Calculated properties

LDA gives H4GeNBr3 (R3) (on the lattice of H4GeNCl3) (remark: doubtful: it relaxed to a cell whose proportions differ from the given one's by over 8%) a calculated band gap of 0.00 eV.

LDA gives Ge3ZnS4 (R-3m) a calculated band gap of 0.00 eV.

PBEsol+DMFT gives Y5Ti3N8 (R-3m) (on the lattice of Y5Zr3N8) a calculated band gap of 0.00 eV.

N12 predicts that monoclinic AlBPSb (Pm) (biaxial ε∥ = -3%, (001) plane) has a calculated band gap of 0.00 eV.

r²SCAN gives hexagonal NiZn2In (P6_3/mmc) (lattice fixed to that of NiZn2Al) a calculated band gap of 0.00 eV.

HSE predicts that tetragonal Ce2FeNiN (P4/mmm) has a calculated band gap of 0.00 eV.

LDA gives hexagonal SrCuSb (P6_3/mmc) a calculated band gap of 0.00 eV.

r²SCAN gives monoclinic Co3PdTe8 (C2/m) (under uniaxial strain of +1.6% in the [010] direction) a calculated band gap of 0.00 eV.

GGA-PBEsol predicts that triclinic SbAsTe3 (P1) has a calculated band gap of 0.00 eV.

HSE predicts that wurtzite-stannite Cu2CdGeS4 (Pmn21) (-1.6% uniaxial strain along [001]) has a calculated band gap of 1.81 eV. In experiments on unstrained Cu2CdGeS4 (wurtz-stannite, Pmn21), the band gap is 2.0 eV (300 K, average or recommended value).

mBEEF predicts that tetragonal Hf5Cd4Al (P4/mmm) ((001)-plane biaxial strain: +1.5%, cell clamped out of plane) has a calculated band gap of 0.00 eV.

r²SCAN predicts that rhombohedral Na2Hg2CaBi2 (R-3m) (biaxial ε∥ = -2%, (0001) plane) has a calculated band gap of 0.00 eV.

LDA predicts that rhombohedral CdGa4Bi4Se (R3m) has a calculated band gap of 0.00 eV.

HSE predicts that BaCaNH (P63mc) has a calculated band gap of 2.70 eV.

HISS gives Fe3Pt4Ga (Pmmm) a calculated band gap of 0.00 eV.

mBJ predicts that tetragonal Be2Cd3SSe4 (I-4m2) ((001)-plane biaxial strain: +3%, cell clamped out of plane) has a calculated band gap of 2.11 eV.

GGA-PBEsol gives PtAg3 (Pm-3m) (+3.6% shear strain between [001] and [110]) a calculated band gap of 0.00 eV.

r2SCAN+rVV10 gives monoclinic Si2H7NS (Cc) (biaxial ε∥ = +0.75%, (001) plane) a calculated band gap of 3.28 eV.

r²SCAN gives cubic PbZrSe3 (Pm-3m) a calculated band gap of 0.41 eV.

HSE predicts that PtSc2SnO6 (R3) has a calculated band gap of 0.00 eV.

vdW-DF3-opt2 predicts that monoclinic Sr2CdO2I2 (C2/m) has a calculated band gap of 2.87 eV.

HSE gives trigonal Ga8P4As3Sb (P3m1) a calculated band gap of 0.46 eV.

r2SCANh predicts that Ruddlesden-Popper barium orthostannate (under uniaxial strain of +2% in the [110] direction) has a calculated band gap of 4.25 eV.

HSE12 gives orthorhombic MgTiAg4 (Cmmm) (under uniaxial strain of -1.5% in the [100] direction) a calculated band gap of 0.00 eV.

DD-RSH-CAM predicts that monoclinic C4H6N6O3 (C2/c) has a calculated band gap of 5.48 eV.

sX-LDA gives orthorhombic HfZrMoTiO8 (P222) (under uniaxial strain of +0.8% in the [010] direction) a calculated band gap of 2.14 eV.

PBEsol+D3(BJ) predicts that tetragonal Ba5As2OTe (P4/mmm) (lattice fixed to that of Ba5Sb2OTe) has a calculated band gap of 0.53 eV.

HSE predicts that rhombohedral Cd4Mg3S2Se5 (R3m) has a calculated band gap of 0.92 eV.

AM05 gives tetragonal SrAg4 (I4/mmm) (biaxial ε∥ = +0.8%, (100) plane) a calculated band gap of 0.00 eV.

optB88-vdW predicts that tetragonal Mg4Pd3In (P4/mmm) (under uniaxial strain of -1.2% in the [001] direction) has a calculated band gap of 0.00 eV.

r²SCAN predicts that orthorhombic Ag2CuF4 (Cmce) (biaxial ε∥ = +1%, (001) plane) has a calculated band gap of 1.24 eV.

HSE predicts that orthorhombic SrPb4Se4S (Immm) has a calculated band gap of 1.39 eV.